{"formula": "α-Ga2O3", "sg": "R-3c", "case": "interstitial Li, charge +1", "xc": "PBEsol (partly with r2SCAN force constants) + T-matrix", "remark": "not checked against measurements; the defect's scattering is probably a little low; a charged defect's resonance can depend on the cell's size", "lowest phonon scattering resonance frequency (sharp or broad) from phase-shift analysis [THz]": 8.0}
{"formula": "zinc-blende silicon carbide", "case": "nickel atom occupying a carbon lattice site, neutral charge state", "xc": "PBEsol (partly with r2SCAN force constants) + T-matrix", "remark": "not checked against measurements; from a small supercell, whose images affect the defect strongly; the force constants are rough", "lowest phonon scattering resonance frequency (sharp or broad) from phase-shift analysis [THz]": 2.7}
{"formula": "α-alumina", "case": "selenium atom occupying an oxygen lattice site, neutral charge state", "xc": "r2SCAN + T-matrix", "remark": "not checked against measurements", "lowest phonon scattering resonance frequency (sharp or broad) from phase-shift analysis [THz]": 4.1}
{"formula": "wurtzite aluminum nitride", "sg": "P63mc, no. 186", "case": "phosphorus atom occupying an aluminum lattice site, neutral charge state", "xc": "HSE06 (partly with r2SCAN force constants) + T-matrix", "remark": "not checked against measurements", "lowest phonon scattering resonance frequency (sharp or broad) from phase-shift analysis [THz]": 4.4}
{"formula": "wurtzite beryllium oxide", "sg": "P63mc, no. 186", "case": "carbon atom occupying a beryllium lattice site, charge state +2", "xc": "HSE06 (partly with r2SCAN force constants) + T-matrix", "remark": "not checked against measurements; the defect's scattering is probably a little low; a charged defect's resonance can depend on the cell's size", "lowest phonon scattering resonance frequency (sharp or broad) from phase-shift analysis [THz]": 13}
{"formula": "zinc-blende indium phosphide", "sg": "F-43m, no. 216", "case": "interstitial nitrogen atom, charge-neutral, 1 unpaired spin", "xc": "HSE06 (partly with r2SCAN force constants) + T-matrix", "remark": "not checked against measurements; leaves out scattering by the defect's spin or reorientation; from a small supercell, whose images affect the defect strongly; rough, as an atom is too loosely held to be harmonic", "lowest phonon scattering resonance frequency (sharp or broad) from phase-shift analysis [THz]": 1.4}
{"formula": "indium gallium zinc oxide", "sg": "R3m, no. 160", "case": "tungsten atom occupying a gallium lattice site, ordered cell, defect charge +3", "xc": "r2SCAN + T-matrix", "remark": "not checked against measurements; the defect's scattering is probably a little low; a charged defect's resonance can depend on the cell's size; the real, disordered material conducts heat much less well", "lowest phonon scattering resonance frequency (sharp or broad) from phase-shift analysis [THz]": 2.5}
{"formula": "beta-silicon nitride", "case": "phosphorus atom occupying a silicon lattice site, q = -3, off-site relaxation to a geometry resembling P_i + neighboring vacancy", "xc": "HSE06 (partly with r2SCAN force constants) + T-matrix", "remark": "not checked against measurements; the defect's scattering is probably a little low; a charged defect's resonance can depend on the cell's size; this method makes the pure crystal's conductivity far too high", "lowest phonon scattering resonance frequency (sharp or broad) from phase-shift analysis [THz]": 4.7}